First-principles data

Formula & Space group & Method & Result \\
\hline
CaPb2(BO3)2 & C2/m & r²SCAN & electron DOS mass m_de 0.51 m0; 300 K effective density of conduction-band states N_C 9.1e+18 cm^-3; energy separation between the two lowest conduction bands 1.50 eV; effective mass of holes 1.6 m0; hole density-of-states effective mass 7.2 m0; VB effective density of states at 300 K 4.9e+20 cm^-3 \\
SrZnMn(PO4)2 & P-1 & r2SCAN+U & electron DOS mass m_de 0.51 m0; 300 K effective density of conduction-band states N_C 9.2e+18 cm^-3; energy of the next same-spin conduction band above the lowest conduction band 1.15 eV; hole density-of-states effective mass 20 m0; VB effective density of states at 300 K 2.2e+21 cm^-3; VB1–VB2 splitting in the spin channel of the VBM 0.02 eV \\
K4AgBr6 & P4/mnc & r2SCAN+rVV10 & electron DOS mass m_de 1.7 m0; 300 K effective density of conduction-band states N_C 5.4e+19 cm^-3; energy of the next same-spin conduction band above the lowest conduction band 0.00 eV; effective mass of holes 0.55 m0; hole density-of-states effective mass 3.5 m0; VB effective density of states at 300 K 1.6e+20 cm^-3 \\
RbV2O4(IO3)3 & Ima2 & r²SCAN & electron DOS mass m_de 4.3 m0; 300 K effective density of conduction-band states N_C 2.2e+20 cm^-3; energy separation between the two lowest conduction bands 0.01 eV; effective mass of holes 1.7 m0; hole density-of-states effective mass 4.0 m0; VB effective density of states at 300 K 2e+20 cm^-3 \\
Na2ZnU2(C2O4)6·4H2O & P-1 & r2SCAN+U & electron DOS mass m_de 21 m0; 300 K effective density of conduction-band states N_C 2.4e+21 cm^-3; energy of the next same-spin conduction band above the lowest conduction band 0.10 eV; effective mass of holes 18 m0; hole density-of-states effective mass 12 m0; VB effective density of states at 300 K 1e+21 cm^-3 \\
(H3O)2HfF6 & C2/c & r2SCAN+rVV10 & electron DOS mass m_de 34 m0; 300 K effective density of conduction-band states N_C 4.9e+21 cm^-3; energy separation between the two lowest conduction bands 0.00 eV; effective mass of holes 18 m0; hole density-of-states effective mass 26 m0; VB effective density of states at 300 K 3.2e+21 cm^-3 \\
CaCu3Sn4O12 & Im-3 & r²SCAN & electron DOS mass m_de 14 m0; 300 K effective density of conduction-band states N_C 1.3e+21 cm^-3; energy of the next same-spin conduction band above the lowest conduction band 0.00 eV; separation between the spin-up and spin-down conduction band minima 0.02 eV; effective mass of holes 6.0 m0; hole density-of-states effective mass 7.5 m0 \\
Na2BiInBr6 & R3 & r2SCAN+rVV10 & electron DOS mass m_de 6.6 m0; 300 K effective density of conduction-band states N_C 4.2e+20 cm^-3; energy separation between the two lowest conduction bands 0.00 eV; effective mass of holes 1.2 m0; hole density-of-states effective mass 1.1 m0; VB effective density of states at 300 K 2.9e+19 cm^-3 \\
C10H8B2N4F4 & C2/m & r2SCAN+rVV10 & electron DOS mass m_de 1.7 m0; 300 K effective density of conduction-band states N_C 5.3e+19 cm^-3; energy separation between the two lowest conduction bands 1.77 eV; effective mass of holes 1.6 m0; hole density-of-states effective mass 1.9 m0; VB effective density of states at 300 K 6.4e+19 cm^-3 \\
Cs2Sb2O5 & P1 & r²SCAN & electron DOS mass m_de 1.7 m0; 300 K effective density of conduction-band states N_C 5.4e+19 cm^-3; energy separation between the two lowest conduction bands 0.50 eV; effective mass of holes 8.2 m0; hole density-of-states effective mass 11 m0; VB effective density of states at 300 K 9.3e+20 cm^-3 \\
HCl phase III & - & r2SCAN+rVV10 & electron DOS mass m_de 0.47 m0; 300 K effective density of conduction-band states N_C 8.1e+18 cm^-3; energy separation between the two lowest conduction bands 1.20 eV; effective mass of holes 1.9 m0; hole density-of-states effective mass 2.5 m0; VB effective density of states at 300 K 1e+20 cm^-3 \\
Ba2LuRuO6 & Fm-3m & r²SCAN & electron DOS mass m_de 1.5 m0; 300 K effective density of conduction-band states N_C 4.4e+19 cm^-3; energy of the next same-spin conduction band above the lowest conduction band 0.51 eV; effective mass of holes 3.2 m0; hole density-of-states effective mass 3.9 m0; VB effective density of states at 300 K 1.9e+20 cm^-3 \\
Na2PtC2 & P-3m1 & r²SCAN & electron DOS mass m_de 0.48 m0; 300 K effective density of conduction-band states N_C 8.3e+18 cm^-3; energy separation between the two lowest conduction bands 2.01 eV; effective mass of holes 0.53 m0; hole density-of-states effective mass 3.8 m0; VB effective density of states at 300 K 1.9e+20 cm^-3 \\
C15H13N3O3 & P-1 & r2SCAN+rVV10 & electron DOS mass m_de 21 m0; 300 K effective density of conduction-band states N_C 2.4e+21 cm^-3; energy separation between the two lowest conduction bands 0.10 eV; effective mass of holes 9.9 m0; hole density-of-states effective mass 10 m0; VB effective density of states at 300 K 7.9e+20 cm^-3 \\
La3LuZr4O14 & R-3m & r²SCAN & electron DOS mass m_de 0.81 m0; 300 K effective density of conduction-band states N_C 1.8e+19 cm^-3; energy separation between the two lowest conduction bands 0.82 eV; effective mass of holes 2.2 m0; hole density-of-states effective mass 7.5 m0; VB effective density of states at 300 K 5.1e+20 cm^-3 \\
Ca2AgNi2V3O12 & I41/acd & r2SCAN+U & electron DOS mass m_de 12 m0; 300 K effective density of conduction-band states N_C 1.1e+21 cm^-3; energy of the next same-spin conduction band above the lowest conduction band 0.00 eV; effective mass of holes 21 m0; hole density-of-states effective mass 12 m0; VB effective density of states at 300 K 1.1e+21 cm^-3 \\